Calculated properties

hybrid DFT (HSE06) predicts that V_O + F near the interface of a-HfO₂ on a-InGaZnO₄ (1.0 Å into the amorphous InGaZnO4 from interface 1) (remark: one site in one model; includes a wider rearrangement of the stack; not checked against measurements) has a binding energy (positive if bound) relative to a free F atom (charge +1 before and after) of 6.20 eV. r2SCAN+rVV10 gives Si0.5Ge0.5(100)-(2×1), with one Cl on each dimer atom, after replacing 4.9 Cl per nm² by F (1.23 nm² cell) (remark: a rebuilt layer, which a real surface needn't reach; from a provisional projection; one random arrangement of the alloy) a mean F-Si ICOHP (added F bonded to 1 Si) of -8.55 eV and a mean F-Si bond order ICOBI (added F bonded to 1 Si) of 0.68. DFT (PBEsol) predicts that Al substituting for Sc at the coincidence interface of Al₃Sc(111) with N-terminated TiN(111) (one antisite atom per 0.87 nm², matched at 1:4 surface cells, rotated by 0°, TiN strained by -3.4% and -3.4%) (remark: not checked against measurements; an idealized interface, with no sites tried inside the TiN) has a segregation energy from a substitutional site in bulk Al3Sc (negative if bound) (most stable site) of -1.10 eV. rev-vdW-DF2 predicts that an ordered monolayer of the carboxylic acid C12H24O2 (R-COOH → RCOO* + H*, R = undecyl, H* on a surface anion) on clean (001) surface of monoclinic HfO₂ (3.79 molecules per nm², 1 per cell) (remark: this kind of calculation missed its lab check; such tilts were far too large; includes a rearrangement of the surface) has a tilt of the tails from the surface normal of 49 degrees. hybrid DFT (HSE06) gives the Hᵢ–F_{O} center in quartz (SiO₂) (P3₂21) (charge +1, spin 1/2, about C1 symmetry, nucleus: H with 1 Si at 1.98 Å and 2 O at 2.25 to 2.27 Å, part of the defect and with the most spin) (remark: this charge is never the stable one) a principal ¹H hyperfine value (smallest in size) of 1344 MHz, a principal ¹H hyperfine value (middle in size) of 1344 MHz and a principal ¹H hyperfine value (largest in size) of 1366 MHz. DFT (r2SCAN) gives an Na atom dissolved interstitially in amorphous LaAlO₃ (charge +1, mean over cells) (remark: a learned potential made the glass) a Bader charge of Na (at the start of migration) of 0.85 e, a net spin moment (at the start of migration) of 0 μB, a distance from Na to its nearest atom (at the start of migration) of 2.25 Å and a strain energy of the glass (at the start of migration) of 0.83 eV. RPBE//rev-vdW-DF2 predicts that the reaction Cu(P(CH3)3)(Cp)* + O* → Cu(cyclo[CCHCHCHCH])(P(CH3)3)* + OH* on Cu(111) (remark: this method puts whole depositions too far uphill) has a reaction energy (each species adsorbed separately) of -0.56 eV. DFT (r2SCAN) predicts that the Crᵢ defect in ZnInGaO₄ (R3m) (remark: the guest may have taken a host atom's site) has a Bader charge of the Cr atom (defect charge +5) of 2.14 e and a Bader charge of the Cr atom (defect charge +4) of 2.00 e. harmonic transition-state theory on RPBE//rev-vdW-DF2 gives the reaction Ir(acac)3* → Ir(CH3C(O)CC(CH3)O)(acac)2* + H* on Ir(111) precovered with 1.2 acac per nm² (1.61 nm² cell, acac: acetylacetonate) (remark: any barrier to entering the layer is left out; may be too fast, as any rise to the separated fragments isn't counted) a log10 of the reaction probability per collision from the gas (300 °C, if the layer doesn't block it) of -36.9. CCSD(T)//ωB97X-D3(BJ) predicts that the gas-phase dissociative electron attachment e⁻ + AsCl2(SMe) → AsCl(SMe) + Cl⁻ (remark: not checked against measurements) has a thermochemical threshold energy at 0 K of -0.36 eV. DFT (r2SCAN) gives a Zn atom (bonded to 4 O; 3.04 Å from the defect) at an O vacancy holding one H (charge +1; as H on metal; the missing O was bonded to 1 Ga and 3 Zn; nearest metals Ga at 1.8 Å, Zn at 1.9 Å, Zn at 2.4 Å, Zn at 3.0 Å and Zn at 3.2 Å) in non-crystalline Ga-Zn oxide of metal composition Ga:Zn = 1:2 (remark: not checked against measurements; a learned potential made the glass; without the cell's charged background, about 0.2 eV higher per unit of positive charge; with the core hole its sign may differ) an initial-state Zn 1s binding-energy shift (relative to its element's mean in the defect-free film) of 0.32 eV and an initial-state Zn 1s binding-energy shift (relative to the same atom without the defect) of 0.05 eV. r2SCAN with semicore states predicts that an O atom (bonded to 2 In and 2 Zn at 1.95 to 2.30 Å) in amorphous indium gallium zinc oxide with an atomic ratio of In:Ga:Zn = 2:1:1 (defect-free, quenched sample 4) (remark: such values missed their lab check; a learned potential made the glass) has a quadrupole coupling C_Q of ¹⁷O of 2.37 MHz. r2SCAN+rVV10 gives a free-standing β-Ga₂O₃ (-201) slab (C2/m phase) with 6 cation layers (indexed on a 12.2 × 3.0 × 5.8 Å cell, 2×1 cell, with 2 × (O replaced by NH) on each face per 45 Å² cell) (remark: not checked against measurements; sensitive to the arrangement of H; the k-mesh can miss a band edge) an ionisation energy (mean of both faces) of 6.54 eV, an electron affinity (mean of both faces) of 3.69 eV and a computed band gap (counting any surface states) of 2.85 eV. scalar-relativistic LDA gives an isolated pair of neutral Ca and Rh atoms (lowest electronic state found, relative to the separate atoms) (remark: not checked against measurements) an interaction energy (1.2 Å apart) of 37.03 eV, an interaction energy (1.3 Å apart) of 20.58 eV, an interaction energy (1.4 Å apart) of 10.18 eV, an interaction energy (1.5 Å apart) of 3.752 eV, an interaction energy (1.6 Å apart) of -0.071 eV and an interaction energy (1.8 Å apart) of -3.350 eV. harmonic transition-state theory on RPBE//rev-vdW-DF2 gives the reaction SiCl3CH3* → SiCl2CH3* + Cl* on Si-terminated ZrSi2(021) (axes c < a < b) (remark: DFT didn't follow the whole path) a log10 of the backward rate constant in s⁻¹ (300 °C, per site at unit coverages) of -2.6 and a log10 of the reaction probability per collision from the gas (300 °C) of -13.3. r2SCAN on r2SCAN+rVV10 geometries predicts that Al substituting for Zn at the 180° domain wall on (10-10) in wurtzite ZnO (the zigzag inversion boundary IDB*, charge +1, one defect per 201 Å² of wall, wall moving held flat) (remark: not checked against measurements) has a barrier for the same area of wall without the defect of 2.891 eV. DFT (r2SCAN) gives brittle cleavage along a (100) sheet of Bi solutes occupying Si lattice sites in Si (Fd-3m) (1.69 Bi per nm² or 1 per 4 primitive cells of the plane, neutral cell, cut between atomic planes 1.36 Å apart) (remark: on a k-mesh that may miss the band edges) a computed band gap (at a rigid opening of 2.2 Å) of 0.00 eV. LAK on r2SCAN geometries predicts that a Zn atom (bonded to 4 O; 3.69 Å from the defect) at interstitial H (charge +1; as a hydroxyl; nearest metals Zn at 2.3 Å, Zn at 2.4 Å, Zn at 2.4 Å, Zn at 2.6 Å and Zn at 2.7 Å) in amorphous indium gallium zinc oxide with an atomic ratio of In:Ga:Zn = 1:1:4 (remark: such values missed their lab check; a learned potential made the glass; includes a lasting rearrangement of the glass) has a quadrupole coupling C_Q of ⁶⁷Zn of -32.3 MHz. harmonic transition-state theory on rev-vdW-DF2 gives the reaction Al(Me-amd)I* → Al(Me-amd)* + I* on Al/Co-terminated CoAl(110) (Me-amd: N,N'-dimethylacetamidinate) (remark: this method missed its lab check on barriers; a bond is so stretched that an adsorbate may be little more than its pieces) a log10 of the forward rate constant in s⁻¹ (200 °C) of 10.5, a log10 of the forward rate constant in s⁻¹ (300 °C) of 10.8 and a log10 of the forward rate constant in s⁻¹ (400 °C) of 11.0. r2SCAN with half a core hole predicts that an O atom (neighbours In at 2.12 Å (which has 5 O), In at 2.17 Å (6 O), In at 2.20 Å (6 O), In at 2.30 Å (6 O)) in non-crystalline In-Ga oxide of metal composition In:Ga = 1:1 (defect-free, quenched sample 3, 1 eV broadening, energy scale calibrated to ZnO's measured peak) (remark: such values missed their lab check; a learned potential made the glass) has an onset of the O K-edge absorption (where the cross-section reaches 0.25 Mb) of 531.77 eV, a centroid of the O K-edge absorption (over 528 to 548 eV) of 538.33 eV, a peak energy of the O K-edge absorption (1st of 4 peaks) of 533.2 eV, a peak energy of the O K-edge absorption (2nd of 4 peaks) of 536.6 eV, a peak energy of the O K-edge absorption (3rd of 4 peaks) of 538.7 eV and a peak energy of the O K-edge absorption (4th of 4 peaks) of 545.9 eV. DFT (r2SCAN) gives the N_{O}–N_{O} center in Si₂N₂O (Cmc2₁) (charge +2, C1 but nearly Cs symmetry, local vibrational mode: the 2nd highest of 2, in a phonon gap) a share of the mode's kinetic energy (on the other of the defect's two N) of 0.50 and a share of the mode's kinetic energy (on one of the defect's two N) of 0.37. RPBE + harmonic transition-state theory on rescaled r2SCAN geometries and vibrations predicts that migration of the O interstitial in TiN (Fm-3m) (under 1 bar each of H2O and H2, as if the solution stayed dilute and no compound formed) (remark: not checked against measurements) has a log10 of the permeability in atoms/(m s) (100 °C) of -55.3, a log10 of the permeability in atoms/(m s) (400 °C) of -21.5 and a log10 of the permeability in atoms/(m s) (800 °C) of -5.7. CCSD(T)//ωB97X-D3(BJ) predicts that the gas-phase dissociative ionization e⁻ + HfCl3(NH3) → HfCl2(NH3) + Cl⁺ + 2 e⁻ (remark: not checked against measurements) has a thermochemical threshold energy at 0 K of 18.23 eV. detailed balance with unit sticking on RPBE//rev-vdW-DF2 predicts that surface-bound MoOI₃ on silicon-terminated tetragonal MoSi₂(112) (remark: the same calculation in rev-vdW-DF2 missed its lab check on binding energies; some starts fell apart, so it may be short-lived) has a log10 of the desorption rate constant in s⁻¹ (200 °C) of -3.1, a log10 of the desorption rate constant in s⁻¹ (300 °C) of 0.8 and a log10 of the desorption rate constant in s⁻¹ (400 °C) of 3.5.